Simulation summary

[transition-state theory on optB88-vdW//r2SCAN+rVV10 (no better than guessing on published processes)] bare Mo(110) surface relative to amorphous TiO2 with 4.1 OH nm⁻², initial uptake of MoOF4 with no inhibitor, precursor at 10 Pa (remark: r2SCAN+rVV10 missed its lab check on sticking probabilities; first steps on ideal surfaces, not a film's selectivity; one patch of a glass that a learned potential made; this approach missed its lab check on selectivity; uptake on Mo(110) may be too high): log10 of the relative uptake rate on Mo(110) versus TiO2 at 250 °C = 0.1, log10 of the relative uptake rate on Mo(110) versus TiO2 at 400 °C = 0.6, log10 of the relative uptake rate on Mo(110) versus TiO2 at 550 °C = 1.3